{"formula": "monoclinic ordered MoSe0.5Te1.5", "sg": "P21/m", "xc": "PET-OMAD-S (machine-learned potential)", "remark": "doubtful: it includes the strain energy of another functional's geometry", "ΔHf [eV/atom]": -0.34}
{"formula": "tetragonal Ga2AlAs2Sb", "sg": "I-4m2", "xc": "PBE", "ΔHf [eV/atom]": -0.30}
{"formula": "orthorhombic ZrGe3O8", "sg": "Pmmm", "xc": "WC", "remark": "doubtful: it includes the strain energy of another functional's geometry", "ΔHf [eV/atom]": -2.06}
{"formula": "tetragonal Mn2CoPt", "sg": "P4/mmm", "xc": "SevenNet-l3i5 (machine-learned potential)", "ΔHf [eV/atom]": -0.22}
{"formula": "rhombohedral ordered PbS0.4Se0.6", "sg": "R-3m", "xc": "PBE", "ΔHf [eV/atom]": -0.56}
{"formula": "orthorhombic GaAlBN3", "sg": "Cmcm", "xc": "rSCAN", "remark": "doubtful: it includes the strain energy of another functional's geometry", "ΔHf [eV/atom]": -0.68}
{"formula": "monoclinic CoNiGeSi", "sg": "Pm", "xc": "LDA", "remark": "doubtful: it includes the strain energy of another functional's geometry", "ΔHf [eV/atom]": -0.51}
{"formula": "TiTaCo2", "sg": "P4/mmm", "xc": "PBEsol", "remark": "doubtful: it includes the strain energy of another functional's geometry", "ΔHf [eV/atom]": -0.27}
{"formula": "monoclinic Hf2ZrS2Se4", "sg": "Cm", "xc": "PBE+D3(BJ)", "ΔHf [eV/atom]": -1.45}
{"formula": "rhombohedral RhCu", "sg": "R-3m", "xc": "PBE", "ΔHf [eV/atom]": 0.07}
{"formula": "rhombohedral Ti3VCo8", "sg": "R3m", "xc": "PBE", "ΔHf [eV/atom]": -0.23}
{"formula": "orthorhombic NbWV2Si4", "sg": "Pmm2", "xc": "PBEsol", "ΔHf [eV/atom]": -0.32}
{"formula": "rhombohedral ordered Zr0.2Ti0.8N", "sg": "R-3m", "xc": "MACE-MPA-0 (machine-learned potential)", "ΔHf [eV/atom]": -1.74}
{"formula": "orthorhombic ordered PbGe0.5Si0.5", "sg": "C222", "xc": "PET-MAD-S 1.6 (machine-learned potential)", "ΔHf [eV/atom]": 0.47}
{"formula": "monoclinic In2GaAlP4", "sg": "Cm", "xc": "r2SCAN+D3(BJ)", "remark": "doubtful: it includes the strain energy of another functional's geometry", "ΔHf [eV/atom]": -0.48}
{"formula": "Pb2ZrSnO6", "sg": "P4/mmm", "xc": "PBEsol", "ΔHf [eV/atom]": -1.98}